With PBEsol+D3(BJ), we obtain for RbBr (Pm-3m) (+1% biaxial strain in the (001) plane) an E_strain of 0.842 meV per atom and a mean in-plane stress (negative in compression) of 0.461 GPa.

With HSE06@PBE, we obtain for Al4Te2SeS (P3m1) (8 GPa) a calculated lowest direct band-gap energy E_dir of 2.124 eV.

With SevenNet-l3i5 (machine-learned potential), we obtain for CsAlSiO4 (P63) (remark: without LO-TO splitting) a highest Γ-point phonon frequency of 1050 cm⁻¹.

With DFT-PBE, we obtain for Zr2VMo3 (P63/mmc) a highest spin magnetic moment among all atomic sites of 0.000 Bohr magnetons.

With mBJ, we obtain for MgZnSi2O6 (R3) a calculated band gap of 6.21 eV.

Calculations on Sr2CoMoO6 (Fm-3m) with DFT-PBEsol yield an electronic density of states near the Fermi level (within about 0.2 eV) of 0.414 states/eV per atom and a highest spin magnetic moment among all atomic sites of 2.606 Bohr magnetons.

With r2SCAN+rVV10, we obtain for WPtS2Se2 (C2/m) an a of 12.57 Å, a b-axis lattice constant of 3.484 Å, a lattice constant c of 6.316 Å, a ρ of 8.068 g/cm^3, an average distance from each atom to its closest neighbor of 2.441 Å and a conventional unit-cell parameter β of 116.5 deg.

Calculations on TaNbSe8 (P422) (+2.4% biaxial strain in (001), no Poisson relaxation) with DFT-PBE yield an average distance from each atom to its closest neighbor of 2.647 Å, a smallest first-neighbour distance of selenium of 2.634 Å and a longest Se–neighbour distance in the first coordination sphere of 2.705 Å.